Simulation summary

r2SCAN gives monoclinic In2O3 (indium sesquioxide) (No. 12) a highest zone-center phonon frequency of the computed cell of 643.6 cm⁻¹.